Calculated properties

Crystal & Method & Remark & Result \\
\hline
melt-quenched amorphous Te$_{0.5}$S$_{0.32}$Ga$_{0.1}$Sn$_{0.08}$ & r2SCAN+rVV10 & a learned potential made the glass & mass density 4.892 g/cm^3; Young modulus 23.2 GPa; mean coordination number ⟨r⟩ 2.61; bond length (mean) 2.598 angstrom; formation energy relative to the pure elements -0.169 eV per atom \\
melt-quenched amorphous SiZrO$_x$ (Si:Zr = 90:10) & r2SCAN+rVV10 & a learned potential made the glass & mass density 2.489 g/cm^3; Young modulus 67.3 GPa; average number of nearest neighbors per cation 4.13; bond length (mean) 1.674 angstrom; formation energy relative to the pure elements -3.02 eV per atom \\
melt-quenched amorphous lanthanum yttrium aluminum oxynitride (La$_{0.54}$Y$_{0.24}$Al$_{0.22}$O$_{0.766}$N$_{0.49}$) & r2SCAN+rVV10 & a learned potential made the glass & mass density 5.479 g/cm^3; Young modulus 90.4 GPa; average number of nearest neighbors per cation 5.42; bond length (mean) 2.346 angstrom; formation energy relative to the pure elements -2.70 eV per atom \\
a-Fe$_{0.56}$Hf$_{0.18}$Si$_{0.16}$Ta$_{0.1}$ & r²SCAN & a learned potential made the glass & mass density 10.08 g/cm^3; mean coordination number ⟨r⟩ 12.4; bond length (mean) 2.718 angstrom; formation energy relative to the pure elements -0.104 eV per atom \\
amorphous Zr78Ni22 & r²SCAN & a learned potential made the glass & mass density 6.887 g/cm^3; mean coordination number ⟨r⟩ 12.4; bond length (mean) 3.069 angstrom; formation energy relative to the pure elements -0.0878 eV per atom \\
a-Co$_{0.59}$Zr$_{0.2}$Fe$_{0.15}$B$_{0.06}$ & r²SCAN & a learned potential made the glass & mass density 7.938 g/cm^3; mean coordination number ⟨r⟩ 12.1; bond length (mean) 2.627 angstrom; formation energy relative to the pure elements -0.0410 eV per atom \\
melt-quenched amorphous Mg$_{0.57}$Si$_{0.43}$O$_{1.43}$ & a learned potential & - & mass density 2.700 g/cm^3; atomic number density ρ$_0$ 80.95 atoms/nm³; coordination number averaged over all cations 4.478 \\
melt-quenched amorphous hafnium aluminum zirconium oxynitride (Hf$_{0.7}$Al$_{0.22}$Zr$_{0.08}$O$_{1.15}$N$_{0.493}$) & r2SCAN+rVV10 & a learned potential made the glass & mass density 8.420 g/cm^3; Young modulus 168 GPa; average number of nearest neighbors per cation 5.79; bond length (mean) 2.081 angstrom; formation energy relative to the pure elements -2.98 eV per atom \\
amorphous Ta58Si25Hf17 oxide & r2SCAN+rVV10 & a learned potential made the glass & mass density 6.213 g/cm^3; Young modulus 78.1 GPa; average number of nearest neighbors per cation 5.20; bond length (mean) 1.905 angstrom; formation energy relative to the pure elements -3.09 eV per atom \\
melt-quenched amorphous Zr$_{0.36}$Al$_{0.34}$Hf$_{0.3}$O$_{1.83}$ & r2SCAN+rVV10 & a learned potential made the glass & mass density 6.229 g/cm^3; Young modulus 144 GPa; average number of nearest neighbors per cation 5.84; bond length (mean) 2.039 angstrom; formation energy relative to the pure elements -3.53 eV per atom \\
amorphous Ta62Hf19Si12Zr7 oxide & r2SCAN+rVV10 & a learned potential made the glass & mass density 6.938 g/cm^3; Young modulus 94.2 GPa; average number of nearest neighbors per cation 5.51; bond length (mean) 1.969 angstrom; formation energy relative to the pure elements -3.15 eV per atom \\
a-Fe$_{0.55}$Co$_{0.23}$Hf$_{0.11}$Ta$_{0.11}$ & r²SCAN & a learned potential made the glass & mass density 10.44 g/cm^3; mean coordination number ⟨r⟩ 12.6; bond length (mean) 2.675 angstrom; formation energy relative to the pure elements 0.0390 eV per atom \\
melt-quenched amorphous Ta$_{0.47}$Lu$_{0.27}$Hf$_{0.26}$O$_{2.1}$ & r2SCAN+rVV10 & a learned potential made the glass & mass density 8.614 g/cm^3; Young modulus 111 GPa; average number of nearest neighbors per cation 6.07; bond length (mean) 2.090 angstrom; formation energy relative to the pure elements -3.40 eV per atom \\
melt-quenched amorphous Se$_{0.51}$Ge$_{0.28}$As$_{0.21}$ & r2SCAN+rVV10 & a learned potential made the glass & mass density 4.467 g/cm^3; Young modulus 22.2 GPa; mean coordination number ⟨r⟩ 2.76; bond length (mean) 2.422 angstrom; formation energy relative to the pure elements -0.115 eV per atom \\
melt-quenched amorphous silicon zirconium aluminum oxynitride (Si$_{0.56}$Zr$_{0.24}$Al$_{0.2}$O$_{0.76}$N$_{0.76}$) & r2SCAN+rVV10 & a learned potential made the glass & mass density 3.663 g/cm^3; Young modulus 164 GPa; average number of nearest neighbors per cation 4.52; bond length (mean) 1.878 angstrom; formation energy relative to the pure elements -2.17 eV per atom \\
a-Co$_{0.59}$B$_{0.24}$Ta$_{0.17}$ & r²SCAN & a learned potential made the glass & mass density 10.68 g/cm^3; mean coordination number ⟨r⟩ 11.9; bond length (mean) 2.462 angstrom; formation energy relative to the pure elements -0.0850 eV per atom \\
melt-quenched amorphous zinc tin oxide (Sn/(Zn+Sn) = 0.3) & r2SCAN+rVV10 & a learned potential made the glass & mass density 6.049 g/cm^3; Young modulus 108 GPa; average number of nearest neighbors per cation 4.76; bond length (mean) 2.022 angstrom; formation energy relative to the pure elements -1.64 eV per atom \\
a-Fe$_{0.88}$B$_{0.06}$P$_{0.06}$ & r²SCAN & a learned potential made the glass & mass density 7.361 g/cm^3; mean coordination number ⟨r⟩ 12.4; bond length (mean) 2.555 angstrom; formation energy relative to the pure elements 0.0402 eV per atom \\
amorphous Ge25Sb14Se55Te6 & r2SCAN+rVV10 & a learned potential made the glass & mass density 4.772 g/cm^3; Young modulus 21.7 GPa; mean coordination number ⟨r⟩ 2.67; bond length (mean) 2.500 angstrom; formation energy relative to the pure elements -0.167 eV per atom \\
amorphous nickel-zirconium (50 at.% Ni and 50 at.% Zr) & r²SCAN & a learned potential made the glass & mass density 7.526 g/cm^3; mean coordination number ⟨r⟩ 12.1; bond length (mean) 2.867 angstrom; formation energy relative to the pure elements -0.305 eV per atom \\
melt-quenched amorphous Al$_{0.52}$La$_{0.2}$Si$_{0.2}$Hf$_{0.08}$O$_{1.64}$ & r2SCAN+rVV10 & a learned potential made the glass & mass density 4.302 g/cm^3; Young modulus 105 GPa; average number of nearest neighbors per cation 4.98; bond length (mean) 2.008 angstrom; formation energy relative to the pure elements -3.34 eV per atom \\
amorphous Ba43Nb42La8Si7 oxide & r2SCAN+rVV10 & a learned potential made the glass & mass density 4.935 g/cm^3; Young modulus 51.3 GPa; average number of nearest neighbors per cation 6.37; bond length (mean) 2.413 angstrom; formation energy relative to the pure elements -3.18 eV per atom \\
amorphous Ga46Zn37W17 oxide & r2SCAN+rVV10 & a learned potential made the glass & mass density 5.659 g/cm^3; Young modulus 72.5 GPa; average number of nearest neighbors per cation 4.52; bond length (mean) 1.908 angstrom; formation energy relative to the pure elements -1.94 eV per atom \\
melt-quenched amorphous aluminum boron silicon oxynitride (Al$_{0.39}$B$_{0.38}$Si$_{0.23}$O$_{0.693}$N$_{0.615}$) & r2SCAN+rVV10 & a learned potential made the glass & mass density 2.633 g/cm^3; Young modulus 134 GPa; average number of nearest neighbors per cation 3.74; bond length (mean) 1.681 angstrom; formation energy relative to the pure elements -1.97 eV per atom \\